Compound & Symmetry & Method & Result \\
\hline
AuGaTe2 & P1 & r²SCAN+rVV10 & average Bader volume of Au 26.5 Å3; average Bader volume of Ga 16.2 Å3; average Bader volume of Te 37.3 Å3 \\
Au$_2$Cu$_3$Sr & P6/mmm, #191 & DFT-r2SCAN & formation energy -0.30 eV atom⁻¹ \\
Cs2NiPu3O12 & P-1 & r²SCAN+U & μ_Ni 1.64 μ_B \\
Np$_2$ErBa$_3$O$_9$ & Cm, #8 & DFT-r2SCAN & formation energy -3.45 eV atom⁻¹ \\
Ga$_9$Mn$_2$Ba & P6/mmm, #191 & DFT-r2SCAN & unscreened Drude plasma energy 3.19 eV; smallest eigenvalue of the unscreened plasma frequency tensor 2.72 eV; lowest plasmon frequency 13.24 eV; α$_s$ (opaque sample) 40 %; T$_{lum}$ (film thickness 10 nm) 16 %; bandwidth of hyperbolic dispersion 0.00 eV \\
InAuMg$_6$ & P$\bar{6}$m2, #187 & DFT-r2SCAN & Mg–Au nearest-neighbor distance 2.98 Å; Mg–Mg nearest-neighbor distance 2.98 Å; Mg–In nearest-neighbor distance 3.03 Å \\
Zr$_2$Y$_3$CaN$_6$ & C2/m, #12 & DFT-r2SCAN & compression modulus 184 GPa \\
Na(CH4ON2)Cl·H2O & C2 & r²SCAN+rVV10 & elastic stiffness constant C$_{46}$ -3.6 GPa \\
AgFeBr5 & C2/c & r²SCAN+U+rVV10 & largest magnetic moment from the spin density integrated over an atomic sphere 3.84 μ_B; min E(other magnetic orders) − min E(altermagnetic orders) -19 meV per magnetic atom \\
Zn$_7$Au$_4$Ba$_3$ & C2/m, #12 & DFT-r2SCAN & average Bader volume of Ba 25.5 Å3; average Bader volume of Au 28.7 Å3; average Bader volume of Zn 17.8 Å3 \\
ZnCu$_4$Sc$_5$ & P4/mmm, #123 & DFT-r2SCAN & ε$_2$^inter(3 eV) 8.7; ε$_2$^inter(5 eV) 8.7 \\
Na2AuF8 & C2/m & DFT-r2SCAN & average electron effective mass 3.00 mₑ \\
AgPd$_8$La$_3$ & R3m, #160 & DFT-r2SCAN & compression modulus 109 GPa \\
NaGaCl2F2 & Cmcm & DFT-HSE06 & calculated direct gap E$_g$^dir 5.66 eV; calculated E$_{gap}$ with SO coupling 5.66 eV \\
Tl$_2$Na$_2$B$_{10}$O$_{17}$ & C2/c, #15 & DFT-HSE06 & calculated energy gap 5.72 eV \\
Na2Cu5Si4O14 & P-1 & DFT-r2SCAN & electron effective mass at 35° from c* 5.1 mₑ; electron effective mass at 25° from the a axis 43 mₑ \\